First-principles data

## ThB6 (Pm-3m), (311) surface, 6.2 Å film
r2SCAN meta-GGA results
surface energy per unit area: 2.24 J m-2

## monoclinic CuTe2Br (P2_1/c), (010) facet, film thickness 9.6 Å
BLYP+D3(BJ) results
remark: doubtful: it includes the strain energy of another functional's geometry
surface energy per unit area: 0.58 J m-2

## MgAg (R-3m), (10-10) surface, 4.3 Å film
DFT (PBEsol) results
surface energy per unit area: 0.91 J m-2

## hexagonal cadmium(II) selenide (CdSe) (P6_3/mmc), (11-20) facet, film thickness 8.1 Å
DFT (PBEsol) results
surface energy per unit area: 0.24 J m-2

## In2Ga2AlP5 (R3m), (11-20) surface, 8.0 Å film
r2SCAN meta-GGA results
remark: doubtful: it includes the strain energy of another functional's geometry
surface energy per unit area: 0.77 J m-2

## rhombohedral Nb2CN (R-3m), (11-20) facet, film thickness 7.8 Å
DFT (PBE) results
remark: doubtful: it includes the strain energy of another functional's geometry
surface energy per unit area: 2.62 J m-2

## TaWGe2Si2 (Amm2), (010) surface, 9.3 Å film
MACE-MPA-0 (machine-learned potential) results
surface energy per unit area: 1.46 J m-2

## fcc elemental silver, (001) facet, film thickness 8.1 Å
DFT (PBE) results
remark: doubtful: it includes the strain energy of another functional's geometry
surface energy per unit area: 0.93 J m-2
experimental value: Ag (Fm-3m): mean surface energy = 1.13 J/m²

## cubic nickel disilicide (NiSi2) (Fm-3m), (111) facet, film thickness 9.3 Å
DFT (PBEsol) results
surface energy per unit area: 1.21 J m-2

## tetragonal BiAlW (I4mm), (100) facet, film thickness 7.0 Å
DFT (PBE) results
remark: doubtful: the cells may differ in a second way, such as a distortion that only some of them made, so their differences needn't come from the stated change
surface energy per unit area: 0.47 J m-2

## WRh3 (P63/mmc), (0001) surface, 8.8 Å film
DFT (PBE) results
surface energy per unit area: 2.41 J m-2

## tetragonal Pb2Pd (I4/mcm), (101) facet, film thickness 4.4 Å
EAM (force field) results
surface energy per unit area: 0.64 J m-2

## orthorhombic ordered Ba0.5Sr0.5F2 (Pmn2_1), (100) facet, film thickness 4.0 Å
PET-MAD-S 1.6 (machine-learned potential) results
surface energy per unit area: 0.48 J m-2

## tetragonal NiLaBN (P4/nmm), (001) facet, film thickness 7.5 Å
DFT (PBE) results
surface energy per unit area: 0.83 J m-2

## zinc-blende ZnTe, (110) facet, film thickness 6.6 Å
PBE+D3(BJ) results
remark: doubtful: it includes the strain energy of another functional's geometry
surface energy per unit area: 0.47 J m-2
experimental value: surface energy = 0.56 J/m² ((110) face, fracture energy, fracture experiments)

## B20 manganese silicide, (001) facet, film thickness 6.7 Å
DFT (PBEsol) results
surface energy per unit area: 2.49 J m-2

## tetragonal Si2CGe (I-42d), (110) facet, film thickness 5.3 Å
LAK results
remark: doubtful: it includes the strain energy of another functional's geometry
surface energy per unit area: 1.42 J m-2

## hexagonal IrMn3 (P6_3/mmc), (0001) facet, film thickness 6.1 Å
DFT (PBE) results
remark: doubtful
surface energy per unit area: 2.82 J m-2

## trigonal MoNbN2 (P3m1), (11-20) facet, film thickness 7.3 Å
r2SCAN meta-GGA results
surface energy per unit area: 2.74 J m-2

## wurtzite mercuric sulfide (P6_3mc), (10-10) facet, film thickness 7.2 Å
r2SCAN+D4 results
remark: doubtful: it includes the strain energy of another functional's geometry
surface energy per unit area: 0.28 J m-2

## rhombohedral ordered AlP0.25As0.5Sb0.25 (R3m), (11-20) facet, film thickness 4.1 Å
SevenNet-0 (machine-learned potential) results
surface energy per unit area: 0.43 J m-2

## trigonal ordered Ga0.5Al0.5P (P3m1), (11-20) facet, film thickness 5.8 Å
LAK results
remark: doubtful: it includes the strain energy of another functional's geometry
surface energy per unit area: 0.96 J m-2

## alpha-cesium fluorosulfinate, (010) facet, film thickness 9.5 Å
DFT (PBEsol) results
surface energy per unit area: 0.16 J m-2

## orthorhombic CdAs (Pbca), (001) facet, film thickness 12.2 Å
PBE+D3(BJ) results
remark: doubtful: it includes the strain energy of another functional's geometry
surface energy per unit area: 0.59 J m-2